Computed values

| Compound | Symmetry | Theory | Result |
|---|---|---|---|
| tetragonal LaSc2Mg | P4mm, tetragonal | r²SCAN | size of the Mg NMR quadrupolar coupling C$_Q$ 1.96 MHz; maximum magnesium nuclear quadrupole resonance (NQR) frequency 0.588 MHz |
| CsLiSbTl | No. 160 | r2SCAN+rVV10 | m$_e$* (∥ ab) 0.30 m₀; effective mass of electrons along the crystallographic c axis 0.46 m₀ |
| Ba$_4$Bi$_2$O | No. 107 | r2SCAN+rVV10 | splitting of the top two valence bands 0.00 eV |
| BaF$_5$Pd | No. 2 | r2SCAN shifted to the HSE06 gap | calculated offset of the absorption onset above the band gap 0.06 eV; direct-transition absorption onset at α = 10 × 10⁴ cm⁻¹ 2.45 eV; direct optical absorption coefficient α at λ = 589 nm 0.00 per μm; theoretical maximum power conversion efficiency of a 0.5 μm thick solar cell from direct absorption 11.3 % |
| Ga2SbS4 | P4/nnc | r²SCAN | 11 component of the elastic stiffness tensor in Voigt notation 57.4 GPa; 12 component of the elastic stiffness tensor in Voigt notation -1.8 GPa; 13 component of the elastic stiffness tensor in Voigt notation 8.1 GPa; 33 component of the elastic stiffness tensor in Voigt notation 104 GPa; 44 component of the elastic stiffness tensor in Voigt notation 17.7 GPa; 66 component of the elastic stiffness tensor in Voigt notation 13.5 GPa |
| SeTe$_2$Zr$_2$ | No. 164 | r2SCAN+rVV10 | DOS at E$_F$ with SOC 0.34 per eV per atom |
| monoclinic CeIn2GaCl6 | P21/c, monoclinic | r2SCAN+U | per-atom electron population of the occupied Ga(4s) states 1.9; gallium 4s band centre (filled states only, valence band top at zero) -3.32 eV; per-atom electron population of the occupied Ga(4p) states 0.8; per-atom electron population of the occupied Cl(3p) states 5.4; chlorine 3p band centre (filled states only, valence band top at zero) -3.09 eV |
| AsCaO$_3$ | No. 2 | r²SCAN | E above hull 0.0 meV atom⁻¹; crystal binding energy relative to isolated atoms 5.00 eV atom⁻¹; crystallographic density D$_x$ 3.74 g cm⁻³ |